1. decomposition of NiCl₂* to NiCl* + Cl* on the Al/Ni termination of NiAl(110) in the presence of preadsorbed aluminum (12.8 atoms/nm²), slab cell with a surface area of 0.94 nm²: harmonic transition-state theory on rev-vdW-DF2 (remark: this method missed its lab check on clean surfaces' barriers; it may split as it lands) log10(k_f/s⁻¹) at 200 °C 6.2, log10(k_f/s⁻¹) at 300 °C 7.3, log10(k_f/s⁻¹) at 400 °C 8.1
2. tantalum nitride in P6̄m2, one I atom captured by the N monovacancy, I coordinated by 6 Ta and 8 N: DFT-r2SCAN (remark: not checked against measurements; the small cell strains the interstitial, raising its energy; the small cell strains the trapped impurity, raising its energy) binding energy of interstitial iodine to the vacancy excluding ZPE (positive for attraction) 8.40 eV, E_b of interstitial I to the vacancy (with ZPE, E_b > 0 for attraction) 8.40 eV
3. reaction SiH3CH3* → CH3* + SiH3* on Si-terminated PtSi(011) (axes b < a < c) precovered with 15.8 Si per nm², slab cell with a surface area of 1.58 nm²: rev-vdW-DF2 (remark: this method missed its lab check on clean surfaces' barriers; the search may have missed a lower arrangement of the layer; it binds differently on the clean surface) transition-state destabilization relative to the clean surface, both energies referenced to the gas (positive = less stable) 0.54 eV
4. Ge(100)-(2×1), with one SH and one H on each dimer, and every SH on the same side of the row, F atom (in F5W; bonded to W; F-W 1.88 Å; one of 4 alike) of the adsorbed product of the step S-H* + WF6 → S-WF5* + HF, coverage 0.78 per nm²: r²SCAN ΔSCF on r²SCAN+rVV10 geometries (remark: its lab check passed, but had no case like this; the product may have lower forms; less sure, as electrons probably drifted into a level that the hole pulls down) F 1s binding energy (referenced to the vacuum level of the adsorbate-free surface, calibrated to one measured line) 690.09 eV